At the PBEsol level, In<sub>5</sub>N<sub>2</sub>PSb<sub>2</sub> [Cm, monoclinic] shows a mean density of states in a window of roughly ±0.4 eV centred on E<sub>F</sub> of 0.184 states/eV per atom.
According to r2SCAN, VP [P-6m2, hexagonal] (remark: doubtful: the average over energy may be far from the value at the Fermi level itself, and can even change the other way) has a mean density of states in a window of roughly ±0.4 eV centred on E<sub>F</sub> of 0.450 states/eV per atom.
According to r2SCAN, Sc2GaZr3N6 [C2/m] has a mean density of states in a window of roughly ±0.4 eV centred on E<sub>F</sub> of 0.231 states/eV per atom, a Γ-point frequency of the computational cell's topmost phonon branch of 567.9 cm⁻¹ and an excess enthalpy over a mechanical mixture of P4/mmm ScZrN<sub>2</sub> and P4/mmm GaZrN<sub>2</sub> of 18.07 meV/atom.
At the r2SCAN level, Cu<sub>2</sub>Co<sub>3</sub>La [P6/mmm, hexagonal] (remark: doubtful: the average over energy may be far from the value at the Fermi level itself, and can even change the other way) shows a mean density of states in a window of roughly ±0.4 eV centred on E<sub>F</sub> of 0.604 states/eV per atom.
At the r2SCAN+D3(BJ) level, Sn<sub>3</sub>TiSe<sub>8</sub> [P2/m, monoclinic] (+3.6% strain along the [100] axis, no transverse cell relaxation) shows a mean density of states in a window of roughly ±0.4 eV centred on E<sub>F</sub> of 0.234 states/eV per atom, a strain energy of 10.34 meV/atom and a uniaxial normal stress (compression negative) of 3.494 GPa.
At the r2SCAN level, W<sub>3</sub>CrSb<sub>8</sub> [P422, tetragonal] (remark: not the ground state) shows a mean density of states in a window of roughly ±0.4 eV centred on E<sub>F</sub> of 0.611 states/eV per atom, a spin polarisation near the Fermi level of -4.74 %, a Γ-point frequency of the computational cell's topmost phonon branch of 183.8 cm⁻¹, a maximum local spin moment of 3.537 μB and an excess enthalpy over a mechanical mixture of I4/mcm CrSb<sub>2</sub> and I4/mcm WSb<sub>2</sub> of -13.10 meV/atom.
At the HISS level, ZnMg<sub>3</sub>Si<sub>2</sub> [Pn-3m, cubic] shows a mean density of states in a window of roughly ±0.4 eV centred on E<sub>F</sub> of 0.089 states/eV per atom, a shear modulus (VRH average) of 46.69 GPa, a polycrystalline Young's modulus (Hill) of 112.1 GPa, a Γ-point frequency of the computational cell's topmost phonon branch of 345.8 cm⁻¹, an excess enthalpy over a mechanical mixture of Fm-3m Mg<sub>2</sub>Si and Fm-3m Zn<sub>2</sub>Si of 21.86 meV/atom and a ν<sub>VRH</sub> of 0.200.
According to LDA, Au<sub>2</sub>AgPt<sub>3</sub>Ca<sub>3</sub>Sr<sub>3</sub> [C2, monoclinic] has a mean density of states in a window of roughly ±0.4 eV centred on E<sub>F</sub> of 0.397 states/eV per atom.
According to PBEsol, PtAuAl4 [P4/mmm] (remark: doubtful) has a mean density of states in a window of roughly ±0.4 eV centred on E<sub>F</sub> of 0.387 states/eV per atom.
According to LDA, HfCrAs<sub>2</sub> [P-3m1, trigonal] ((0001) biaxial strain, ε = -2%) has a mean density of states in a window of roughly ±0.4 eV centred on E<sub>F</sub> of 0.569 states/eV per atom and a maximum local spin moment of 2.610 μB.
At the PBEsol level, Ta<sub>4</sub>Ti<sub>4</sub>SiGe<sub>3</sub> [Amm2, orthorhombic] shows a mean density of states in a window of roughly ±0.4 eV centred on E<sub>F</sub> of 0.614 states/eV per atom.
At the PBEsol level, ZrTi3Mo6Cr2 [R3m] (on the lattice of Hf3ZrMo6Cr2) shows a mean density of states in a window of roughly ±0.4 eV centred on E<sub>F</sub> of 0.750 states/eV per atom.
At the r2SCAN-L level, Ni<sub>2</sub>LuGe<sub>2</sub> [Fmmm, orthorhombic] shows a mean density of states in a window of roughly ±0.4 eV centred on E<sub>F</sub> of 0.642 states/eV per atom.
At the PBEsol level, GaAlMn<sub>2</sub>LaC [P4mm, tetragonal] shows a mean density of states in a window of roughly ±0.4 eV centred on E<sub>F</sub> of 0.597 states/eV per atom, a spin polarisation near the Fermi level of -19.64 %, a Γ-point frequency of the computational cell's topmost phonon branch of 633.4 cm⁻¹, a maximum local spin moment of 0.860 μB and an excess enthalpy over a mechanical mixture of P4/mmm LaMn<sub>2</sub>Al<sub>2</sub>C and P4/mmm LaMn<sub>2</sub>Ga<sub>2</sub>C of -1.053 meV/atom.
At the vdW-DF-cx level, V<sub>4</sub>Ti<sub>4</sub>C<sub>3</sub>N [I4mm, tetragonal] shows a mean density of states in a window of roughly ±0.4 eV centred on E<sub>F</sub> of 0.689 states/eV per atom.
According to rVV10, YNi6P4 [P-6m2] has a mean density of states in a window of roughly ±0.4 eV centred on E<sub>F</sub> of 0.585 states/eV per atom.